DFT results

r2SCAN+U gives hexagonal MnScO3 in P63/mmc (remark: the magnetic order is undecided) a maximum local magnetic moment of 3.21 μ_B and a spontaneous magnetization of 0.00 T. When MnScO3 (hexagonal YMnO3 type, P63cm) is measured, the ordered moment is 4 μB (for Mn, approximate, neutron diffraction).